Calculated properties

Crystal  Functional  Electron-phonon resistivity at 300 K [μΩ-cm]
Zr2SnC MAX phase  PBEsol  17